First-principles data

Calculations on La₄CuCrO₈ (No. 123) with r2SCAN yield a magnetic moment of 0.00 μ_B/atom. With PBE, we obtain for tetragonal zircon BiVO4 (I41/amd) (+2.4% uniaxial strain along [110]) a directional harmonic mean hole mass ⟨1/m_h*⟩⁻¹ of 0.902 m_0, a total energy per atom referenced to zero strain of 0.955 meV/atom and a σ_uniaxial (tensile > 0) of 0.948 GPa. With RPBE, we obtain for Li₆MnCl₈ (No. 225) a ΔH_f of -1.73 eV atom⁻¹. Calculations on Cd2ZnSe3 (I-4m2) (-1% biaxial strain in the (001) plane) with PBE yield an electron band mass of 0.06 m_0. Calculations on CuInAl (Amm2) (+1.5% uniaxial strain along [100]) with PBE yield an electronic density of states near the Fermi level (within about 0.4 eV) of 0.346 states/eV per atom, a total energy per atom referenced to zero strain of 1.061 meV/atom and a σ_uniaxial (tensile > 0) of 1.171 GPa. With PBEsol, we obtain for L10-ordered FePd (at p = 1.5 GPa) an atomic volume of 13.1 A^3/atom. With PBE, we obtain for a 2D sheet of MoTe₂ (biaxial in-plane strain ε = +1.2%) a softest optical mode frequency at q = 0 (negative if unstable) of 113.4 1/cm. With PBE+SOC, we obtain for HfTiVN3 (P3m1) (on the lattice of HfTiNbN3) an electronic density of states near the Fermi level (within about 0.2 eV) of 0.551 states/eV per atom.